Simulation summary

compound; symmetry; case; method; remark; result
hydroxylated α-cristobalite SiO2(101) (single silanols, 4.9 OH/nm²); -; "reaction O-SiH2(OH)* + H2O → O-SiH(OH)2* + H2 (co-reactant's ligand exchange; following O-H* + SiH2(NEt2)2 → O-SiH2(NEt2)* + HNEt2 and then O-SiH2(NEt2)* + H2O → O-SiH2(OH)* + HNEt2; the grafted Si is bonded to one O of the surface), 1.63 nm² cell"; r2SCAN+rVV10; charges from the smooth valence density; transition-state Bader charge of the reacting silicon atom 3.03 e
reaction Cu(hfac)(cod)(g) + 3 Al(CH3)3(g) → CuAl2(s) + Al(hfac)(CH3)2(g) + cod(g) + 7/3 CH3CCH(g) + 35/6 H2(g); -; cod: 1,5-cyclooctadiene, hfac: hexafluoroacetylacetonate; optB88-vdW//rev-vdW-DF2; this method missed its lab check, putting depositions too far uphill; "electronic contribution to the reaction energy 4.38 eV; reaction Gibbs energy at 200 °C with all gaseous species at partial pressures of 1 bar 0.28 eV; reaction Gibbs energy at 300 °C with all gaseous species at partial pressures of 1 bar -0.38 eV; reaction Gibbs energy at 400 °C with all gaseous species at partial pressures of 1 bar -1.04 eV"
amorphous In-Ga-Zn oxide (In:Ga:Zn = 3:1:1); -; O atom (bonded to 2 In and 1 Ga at 1.91 to 2.28 Å), defect-free, quenched sample 7; HSE06 on r2SCAN geometries; "such values missed their lab check; a learned potential made the glass"; ¹⁷O quadrupole coupling C_Q (eQV_zz/h) 5.23 MHz
the reaction Ni(Me-amd)2(g) + H2(g) → Ni(s) + 4 HCN(g) + 4 CH4(g); -; Me-amd: N,N'-dimethylacetamidinate; rev-vdW-DF2; this method missed its lab check, putting depositions too far uphill; "electronic contribution to the reaction energy 2.40 eV; reaction Gibbs energy at 200 °C with all gaseous species at partial pressures of 1 bar -2.29 eV; reaction Gibbs energy at 300 °C with all gaseous species at partial pressures of 1 bar -3.17 eV; reaction Gibbs energy at 400 °C with all gaseous species at partial pressures of 1 bar -4.05 eV"
α-Al2O3(0001), clean to start with, with oxygen replaced by 2 chlorine atoms at 2.9 per nm²; -; recoil ejection of Cl from the surface, kick along the outward normal to the Cl atom, which has 2 Cl-Al bonds to the surface and lies 0.24 Å below the highest atom, 1.37 nm² cell at 0 K; r2SCAN molecular dynamics; not checked against measurements; estimated asymptotic outward kinetic energy of Cl for an initial recoil energy of 8.246 eV 0.85 eV
hydroxylated monoclinic HfO2(-111) surface with terminal and bridging OH densities of 2.3 and 2.3 nm⁻², respectively; -; reaction Fe(CO)5 → Fe(CO)4* + CO (neutral ligand's displacement), 1.31 nm² cell; ωB97M-V//r2SCAN+rVV10; not checked against measurements; "adsorption energy before reaction (negative if bound) -0.95 eV; net reaction energy including product desorption, from separated reactants to separated products 0.25 eV; ΔE_rxn from the separated reactants to the separated products, at the most favourable site found -0.04 eV; energy of reaction from isolated reactants to adsorbed products, before any product desorbs -0.27 eV; ΔE_des of the gaseous product 0.52 eV"
beta-Ga2O3; -; Ga-site Ag, charge +1, spin 1/2, on the Ga site with 6 O at a mean 2.00 Å, about C1 symmetry, nucleus: Ga with 6 O at 1.91 to 2.13 Å, 1.95 Å from the atom with the most spin; r2SCAN on HSE06 geometries; -; "⁶⁹Ga quadrupole coupling constant 8.13 MHz; atomic spin population (Voronoi partitioning) -0.002 electrons"
amorphous InGaZnO_x (In/Ga/Zn molar ratio 5/1/3); -; "In atom (bonded to 6 O; 3.67 Å from the defect) at an O vacancy (charge 0; the missing O was bonded to 1 In, 1 Ga and 1 Zn; nearest metals Ga at 1.4 Å, Zn at 1.6 Å, In at 2.1 Å, Zn at 3.3 Å and Zn at 3.4 Å)"; HSE06 on r2SCAN geometries; "such values missed their lab check, which had only other elements; a learned potential made the glass"; ¹¹⁵In C_Q -142 MHz
[Pt(C2H3N3)2(H2O)2]²⁺ in aqueous solution; -; "square planar, singlet, ligand bound by 2 ring N, protonated at ring N ×2; ligand, in any protonation state: 1,2,4-triazole"; B3LYP-D4/C-PCM with 12 explicit outer waters; a structure keeps a stray imaginary mode; "average Pt–N(ring) bond length 1.999 angstrom; mean Pt–O(H2O) bond length 2.055 angstrom; number of solute–H···OH₂ hydrogen bonds to the outer waters 6; number of H-bonds accepted by the solute from the outer waters 2"
ordered Hf0.5Zr0.5O2; Cmmm; Hf-site La; HSE; -; displacement of La from the lattice site in charge state +1 0.45 angstrom
solid Cr(C10H15N)(CO)3 (C10H15N has SMILES CC(c1ccccc1)N(C)C); -; molecular crystal, space group P212121, 4 formula units per primitive cell; PBE0-D4//rev-vdW-DF2; "the same calculation in rev-vdW-DF2 missed its lab check on differences between like compounds; melting and decomposition are ignored; this method overstates metal-organics' vapor pressures, on average over tenfold"; "log10(p_vap/Pa) at 25 °C -0.7; log10(p_vap/Pa) at 75 °C 1.8; log10(p_vap/Pa) at 125 °C 3.7; log10(p_vap/Pa) at 175 °C 5.1; temperature for a sublimation pressure of 1 Torr 355 K"
4H-SiC; -; C-site F next to Si-site vanadium, 4H polytype, charge +2, spin 1, on the hexagonal site of C and the quasi-cubic site of Si, about C1 symmetry, nucleus: C with 3 Si at 1.85 to 1.86 Å and 1 V at 2.00 Å, 2.0 Å from the atom with the most spin; PBEsol on HSE06 geometries; -; "isotropic ¹³C hyperfine coupling constant -11.9 MHz; ¹³C anisotropic hyperfine parameter b (A∥ = a + 2b) 0.49 MHz; atomic spin population (Voronoi partitioning) 0.000 electrons"
AlH(CH3)2 adsorbed on the Al-terminated RuAl(100) surface precovered with 14.9 Al atoms/nm²; -; 1.07 nm² cell; optB88-vdW//rev-vdW-DF2; "the same calculation in rev-vdW-DF2 missed its lab check on clean surfaces; the layer is metastable"; "E_ads (negative if bound) -1.51 eV; change in adsorption energy relative to the clean surface (positive = weaker binding) 0.47 eV"
CdS; F-43m; decohesion between adjacent (111) planes, cut between atomic planes 2.54 Å apart, with Cd outermost on one side and S on the other; PBEsol on rescaled r2SCAN geometries; not checked against measurements; rigid-block cohesive strength estimated at the separation of maximum traction in r2SCAN 12.4 GPa
initially unpassivated molybdenum (211) surface with bromine adsorbed to an areal density of 6.2 atoms/nm²; -; reaction 1/2 Br2(g) → Br(surface), 0.97 nm² cell; rev-vdW-DF2//r2SCAN+rVV10; "r2SCAN+rVV10 missed its lab check; r2SCAN+rVV10's magnetism here may be an artefact"; "coverage-averaged reaction energy, 0 → this coverage -2.80 eV; average reaction energy from 4.1 per nm² to this coverage -2.28 eV"
gaseous Rh(iPr-amd)(C2H4); -; name: (N,N'-diisopropylacetamidinato)(ethylene)rhodium; ωB97X-D3(BJ); -; "minimum Rh–N distance between central atom and ligand 2.003 angstrom; maximum centre-to-ligand Rh–N distance 2.081 angstrom; minimum Rh–C distance between central atom and ligand 2.073 angstrom; maximum centre-to-ligand Rh–C distance 2.090 angstrom; smallest C2H4-Rh-N angle 109 degrees; largest C2H4-Rh-N angle 172 degrees"
F on Se's site in free-standing monolayer SnSe (puckered); -; -; HSE; -; "favored charge state with the Fermi energy at the gap centre 1 e; stable charge state, max. 1 e; lower end of the range of stable charges -1 e"
single He atom inserted into amorphous WN; -; in one cell, at the most stable site, with nearby atoms N 2.33, N 2.38, N 2.39, N 2.41, N 2.42, N 2.42, N 2.48, W 2.69, W 2.87, W 2.89, W 2.94, W 2.96, W 3.21, W 3.22 Å away; r²SCAN; a learned potential made the glass; "He vib. freq. (lowest of 3, fixed host) 359 cm^-1; frequency of the second-lowest of the three helium vibrational modes with the host held fixed 467 cm^-1; helium vibrational wavenumber in the fixed host (highest of three modes) 516 cm^-1"
N2O* → N2* + O* on Rh(111) at an hfac precoverage of 1.3 nm⁻²; -; 1.57 nm² cell, hfac: hexafluoroacetylacetonate; harmonic transition-state theory on RPBE//rev-vdW-DF2; -; "log10(k_rev/s⁻¹) at 300 °C, per site at unit coverages -11.2; base-10 logarithm of the reaction probability per incident gas molecule at 300 °C, if not blocked by the layer -8.0"
Rh(CH2CHCH2)(CO)2* → Rh(CH2CHCH)(CO)2* + H* step on RhSi(011) with Si termination, MnP prototype, axes b < a < c, and 20.2 Rh per nm² preadsorbed; -; 1.58 nm² cell; optB88-vdW//rev-vdW-DF2; "the same calculation in rev-vdW-DF2 missed its lab check on clean surfaces' barriers; an adsorbed state may be short-lived; it may split as it lands; the barrier may be too high, as the path starts above the reactants' lowest state"; activation barrier relative to the adsorbed reactant 0.99 eV
monoclinic ZrO2; P21/c; Zr-site Nb next to an O-site vacancy, charge 0, spin 1/2, on the O site with 4 Zr at a mean 2.21 Å, about C1 symmetry, nucleus: Zr with 7 O at 2.05 to 2.28 Å, 3.41 Å from the atom with the most spin; HSE; "hardly checked against measurements for such a metal; the isotropic part lacks core polarization"; axial hyperfine parameter b of ⁹¹Zr (defined by A∥ = a + 2b) -0.41 MHz
ZrSi2; Cmcm; neutral Zr-site vacancy; RPBE on r2SCAN geometries; not checked against measurements; E_form vs. elemental bulk Zr 3.28 eV
elementary step AlH* → Al* + H* on the Al-terminated (100) surface of NiAl; -; -; rev-vdW-DF2; -; "Al-H bond length in the transition state (breaking bond) 2.79 angstrom; modulus of the imaginary harmonic frequency of the transition structure on a rigid slab 443 cm^-1; q_ads(TS), net Bader charge -0.66 e; zero-point energy contribution to the forward activation barrier -0.04 eV"
diamond (C); -; substitutional Mo dopant, charge -1, spin 1/2, about D2d symmetry, nucleus: C with 4 C at 1.53 to 1.55 Å, 4.38 Å from the atom with the most spin, mean of 4 alike; DD-PBE0 on HSE06 geometries; -; "isotropic ¹³C hyperfine coupling constant 2.70 MHz; ¹³C anisotropic hyperfine parameter b (A∥ = a + 2b) 0.25 MHz; atomic spin population (Voronoi partitioning) 0.001 electrons"